Simulation summary

DFT (LDA) gives Hf3Se2S4 (P-1) (remark: doubtful: it includes the strain energy of another functional's geometry) a ΔH_f of -1.57 eV atom⁻¹.
DFT (LDA) predicts that a 2D sheet of GeBiSbTe4 (remark: doubtful: it includes the strain energy of another functional's geometry) has a ΔH_f of -0.09 eV atom⁻¹.